Crystal, Symmetry, Case, Functional, Remark, Result
monoclinic Ba4Sn2Sb5, P2/m, -, r2SCAN+SOC, -, calculated electronic band gap 0.00 eV
monoclinic Sr2CdAuZn4, Pm, -, DFT (PBEsol), doubtful: it relaxed to a cell whose proportions differ from the given one's by over 8%, formation energy -0.29 eV atom⁻¹
orthorhombic Nb2ZrTaW4Si4, Amm2, -, r2SCAN meta-GGA, -, density of states within about 0.4 eV of the Fermi energy 0.657 states/eV per atom; polycrystalline shear modulus in the Voigt-Reuss-Hill approximation 115.9 GPa; polycrystalline Young's modulus (Hill) 298.5 GPa; isotropic Poisson ratio (VRH) 0.287; longitudinal wave velocity of the polycrystalline aggregate 5.776 km s⁻¹; shear sound speed (polycrystalline) 3.155 km s⁻¹
WC-type ZrSe, P-6m2, -, r2SCAN meta-GGA, -, second-order elastic constant C33 249.9 GPa; second-order elastic constant C44 121.6 GPa; isotropic Poisson ratio (VRH) 0.243; longitudinal wave velocity of the polycrystalline aggregate 5.726 km s⁻¹; shear sound speed (polycrystalline) 3.336 km s⁻¹; Debye temperature from elastic constants 405.1 K
monoclinic TlGeTe3, P21/m, -, DFT (PBEsol), doubtful: the cell's symmetry or starting geometry may have kept it from a lower structure, density of states within about 0.2 eV of the Fermi energy 0.438 states/eV per atom
tetragonal HfCo2NiGe2, P-4m2, lattice fixed to that of HfPd2NiGe2, DFT (PBEsol), -, net magnetic moment μ 0.19 μB per atom
Ag9Cu, P4/m, -3% biaxial strain in the (100) plane, EAM (force field), -, elastic strain energy 11.58 meV atom⁻¹; ⟨σ∥⟩ (tension positive) -3.910 GPa
hexagonal YPtP, P-6m2, -, DFT (PBEsol), -, Debye temperature from elastic constants 305.1 K